AlGa3As2Sb2 (space group Pmm2, #25) by r²SCAN (remark: doubtful) → electron effective mass 0.14 m_0
Pt2Zr2GeSi (space group R3m, #160) by PBEsol → electron effective mass 1.13 m_0
GaAlTe2 (space group P-6m2) by LDA (remark: doubtful: the gap is so narrow that the bands may be inverted) → electron effective mass 0.43 m_0
TiAl2SrO6 (space group R-3, #148) by mTASK → electron effective mass 2.98 m_0
Ga2In2SSe3 (space group Cm, #8) by r²SCAN+D3(BJ) → electron effective mass 0.18 m_0
MgGeSnS3 (space group P3m1, #156) by GLLB-SC → electron effective mass 0.34 m_0
TlSrNaCl6 (space group P312, #149) by mTASK → electron effective mass 1.41 m_0
Ca2Cs4TeS3 (space group Cm, #8) by PBEsol → electron effective mass 0.32 m_0
HfGeO4 (space group Pmmm) by r²SCAN → electron effective mass 0.30 m_0
AuNaF2 (space group P6_3/mmc, #194) by r²SCAN → electron effective mass 0.66 m_0
Au6As2O6SeS (space group R3, #146) by HSE06 → electron effective mass 0.57 m_0
ZnHfN2 (space group I41/amd) by r²SCAN → electron effective mass 0.37 m_0
GeSn2Se6 (space group C2/m, #12) by r²SCAN+rVV10 (remark: doubtful) → electron effective mass 0.36 m_0
Ga2RbCsO4 (space group I-4, #82) by LDA → electron effective mass 0.34 m_0
IrLiK2Cl6 (space group I4/m, #87) by SG4 → electron effective mass 1.15 m_0
Te4SbAs3I4 (space group Cm, #8) by LDA → electron effective mass 0.22 m_0